Crystal; Space group; Method; Remark; Incompressibility [GPa]
KAgTe; P-62m; SevenNet-l3i5 (machine-learned potential); -; 30
HfZrCO; R3m; GGA-PBEsol; -; 215
Sr4BaS5; I4/mmm; SevenNet-l3i5+D3(BJ) (machine-learned potential); -; 49
InGaAlP3; Cc; MACE-MPA-0 (machine-learned potential); -; 83
Ga2AlPTe3; Cm; GGA-PBEsol; -; 45
Ga3BP4; R3m; BEEF-vdW; -; 87
TaNb2VN4; Pmm2; GGA-PBEsol; -; 340
BaScSiF; P4/nmm; HSE; -; 43
CoPdGe4; R-3m; PET-OMat-S (machine-learned potential); doubtful: it relaxed to a cell whose proportions differ from the given one's by over 8%; 104
RaCd2As2; P-3m1; PET-MAD-S 1.6 (machine-learned potential); -; 45
NbVN2; P3m1; GGA-PBEsol; -; 245
Hf2TiSiC4; P3m1; GGA-PBEsol; -; 166